| Crystal | Space group | System | Method | Remark | Result |
|---|---|---|---|---|---|
| (C₂H₆)(CH₄)(HCl)₂(PBrF₂) | P1 | (211̄) face | r2SCAN+rVV10 | - | surface energy 0.07 J/m² |
| V₂Mo₂Fe₂Si₅ | Ibam | - | r2SCAN meta-GGA | - | bulk modulus 203 GPa |
| vanadyl sulfate | C2 | - | r2SCAN+U | - | largest atomic moment 0.73 μB; magnetisation 0.15 T; lead of parallel spins over the best other order 1 meV per magnetic atom |
| zinc iodate | P2₁/c | - | r2SCAN+rVV10 | - | volume 14.2 Å³ per atom |
| MgNi₄As₂ | P4₂/mnm | - | phonons alone in r2SCAN, at 300 K | - | mean free path of electrons at 300 K in r2SCAN 5.4 nm |
| Sn₂SbTe₂ | R3̄m | - | HSE06 hybrid DFT | - | calculated band gap 0.00 eV |
| Tl₂Hg₄AlBr₄Cl₅ | P1 | - | HSEsol | without LO-TO splitting | highest zone-center phonon frequency 508 cm⁻¹ |
| ordered Cd₀.₅Zn₀.₅SiAs₂ | I4̄2m | - | r2SCAN meta-GGA | - | formation energy -0.16 eV per atom |
| ZnSb2 | P41212 | temperature: 600, bands: hse06, carriers: holes, doping: 19 | AMSET without the carriers' screening of phonons (r2SCAN's bands fitted to HSE06's, with spin-orbit coupling) | - | rate at which polar phonons scatter holes in the pure crystal at 600 K 12.8 per ps; Seebeck coefficient with 10¹⁹ holes per cm³ at 600 K by AMSET 359 μV/K |
| PaB12 | Fm-3m | - | r2SCAN meta-GGA | - | density 5.69 g/cm³; energy above competing phases -58 meV/atom; cohesive energy 6.51 eV/atom; states at Fermi level 0.28 per eV per atom |
| Ca2Mg2(CN2)N2 | P63/mmc | - | GW (G0W0 from r2SCAN) | - | calculated band gap 4.67 eV |
| BaAu2SnTe4 | I222 | - | Boltzmann equation in the hybrid HSE06 | - | share of the lattice thermal conductivity that is tunnelling between modes at 300 K by the Boltzmann equation in HSE06 17.48 %; ratio of the best direction's lattice thermal conductivity to the worst's at 300 K by the Boltzmann equation in HSE06 2.57; lattice thermal conductivity in its worst direction at 300 K by the Boltzmann equation in HSE06 0.21 W/(m K); mean width of the phonons, as a share of their frequency, at 300 K by the Boltzmann equation in HSE06 6.01 %; mean lattice thermal conductivity in HSE06 at 300 K 0.37 W/(m K) |